{"formula": "Li migration along the fcc Rh Σ11 (113)[11̄0] symmetric tilt GB", "xc": "DFT-r2SCAN", "remark": "this method missed its lab check", "total activation energy for diffusion along [11̄0] [eV]": 2.36, "total activation energy for diffusion along [332̄] [eV]": 3.09, "change in diffusion activation energy from bulk to boundary (direction of lowest activation energy) [eV]": -1.10, "Qgb − Qv + E_seg (minimum over directions, E_seg < 0 for segregation) [eV]": -1.24}
{"formula": "Zn diffusion along the Σ13 (320)[001] symmetric tilt grain boundary in fcc Cu", "xc": "DFT-r2SCAN", "remark": "this method missed its lab check", "total activation energy for diffusion along [001] [eV]": 0.84, "total activation energy for diffusion along [23̄0] [eV]": 1.45}
{"formula": "Ti diffusion along the Σ5 (001) twist grain boundary in bcc Mo", "xc": "DFT-PBEsol", "remark": "the same calculation in r2SCAN missed its lab check", "total activation energy for diffusion along [310] [eV]": 2.68, "total activation energy for diffusion along [1̄30] [eV]": 2.68, "change in diffusion activation energy from bulk to boundary (direction of lowest activation energy) [eV]": -1.71, "Qgb − Qv + E_seg (minimum over directions, E_seg < 0 for segregation) [eV]": -1.53}
{"formula": "S diffusion along the Σ9 (114)[1-10] symmetric tilt grain boundary in fcc Ir", "xc": "DFT-PBEsol", "remark": "the same calculation in r2SCAN missed its lab check", "total activation energy for diffusion along [11̄0] [eV]": 0.86, "total activation energy for diffusion along [221̄] [eV]": 3.31, "change in diffusion activation energy from bulk to boundary (direction of lowest activation energy) [eV]": -2.16, "Qgb − Qv + E_seg (minimum over directions, E_seg < 0 for segregation) [eV]": -3.85}
{"formula": "Si self-diffusion in bulk diamond-cubic Si", "case": "charge state 0", "xc": "DFT-HSE06", "remark": "not checked against measurements; not relaxed in its magnetic state", "Ea (diffusion, incl. any defect formation) [eV]": 4.50}
{"formula": "Si diffusion along the coincidence-site-lattice interface between Ru(0001) and N-terminated TiN(111)", "case": "lattices matched 16:13 by surface cells, in-plane rotation 13.9°, TiN lattice strained to fit by 0.3% and 0.3%", "xc": "DFT-r2SCAN", "remark": "this method missed its lab check; an idealized interface", "total activation energy for diffusion along [21̄1̄0] [eV]": 2.98, "total activation energy for diffusion along [011̄0] [eV]": 2.98, "change in diffusion activation energy from bulk to boundary (direction of lowest activation energy) [eV]": -1.34, "Qgb − Qv + E_seg (minimum over directions, E_seg < 0 for segregation) [eV]": -1.89}
{"formula": "Ag diffusion along the coincidence interface of Cu(111) with Ru(0001)", "case": "13:12 coincidence cell, rotation angle 16.1°, Ru strained by -2.7% and -2.7%", "xc": "RPBE", "remark": "the same calculation in r2SCAN missed its lab check; an idealized interface", "total activation energy for diffusion along [1̄01] [eV]": 1.40, "total activation energy for diffusion along [12̄1] [eV]": 1.40, "change in diffusion activation energy from bulk to boundary (direction of lowest activation energy) [eV]": -0.15, "Qgb − Qv + E_seg (minimum over directions, E_seg < 0 for segregation) [eV]": -0.24}
{"formula": "H diffusion along the coincidence interface of Rh(111) with β-Si₃N₄(0001)", "case": "lattices matched 25:3 by surface cells, in-plane rotation 30°, Si₃N₄ lattice strained to fit by 2% and 2%", "xc": "DFT-r2SCAN", "remark": "this method missed its lab check; an idealized interface", "total activation energy for diffusion along [1̄01] [eV]": 0.73, "total activation energy for diffusion along [12̄1] [eV]": 0.73, "change in diffusion activation energy from bulk to boundary (direction of lowest activation energy) [eV]": 0.35, "Qgb − Qv + E_seg (minimum over directions, E_seg < 0 for segregation) [eV]": -0.40}
{"formula": "boundary diffusion of Zn along the commensurate (coincidence) Cu(111)/3C-SiC(111) interface, Si termination", "case": "lattices matched 13:9 by surface cells, in-plane rotation 13.9°, SiC lattice strained to fit by -1.4% and -1.4%", "xc": "DFT-PBEsol", "remark": "the same calculation in r2SCAN missed its lab check; an idealized interface", "total activation energy for diffusion along [1̄01] [eV]": 1.81, "total activation energy for diffusion along [12̄1] [eV]": 1.81, "change in diffusion activation energy from bulk to boundary (direction of lowest activation energy) [eV]": -0.20, "Qgb − Qv + E_seg (minimum over directions, E_seg < 0 for segregation) [eV]": -0.20}
{"formula": "Zn diffusion in Ru (bulk)", "xc": "DFT-PBEsol", "remark": "the same calculation in r2SCAN missed its lab check", "Ea (diffusion, incl. any defect formation) [eV]": 4.98}
{"formula": "F diffusion along the Σ13 (510)[001] STGB in bcc W", "xc": "DFT-PBEsol", "remark": "the same calculation in r2SCAN missed its lab check", "total activation energy for diffusion along [001] [eV]": 0.63, "total activation energy for diffusion along [15̄0] [eV]": 3.43, "change in diffusion activation energy from bulk to boundary (direction of lowest activation energy) [eV]": -0.41, "Qgb − Qv + E_seg (minimum over directions, E_seg < 0 for segregation) [eV]": -3.87}
{"formula": "S diffusion along the coincidence interface of Ir(111) with bcc Ta(110)", "case": "matched at 6:5 surface cells, rotated by 19.5°, Ta strained by 0.8% and -1.3%", "xc": "DFT-PBEsol", "remark": "the same calculation in r2SCAN missed its lab check; an idealized interface; metastable, as the host can rebuild around the defect; the defect probably lies lower away from the interface", "total activation energy for diffusion along [1̄01] [eV]": 0.57, "total activation energy for diffusion along [12̄1] [eV]": 0.57}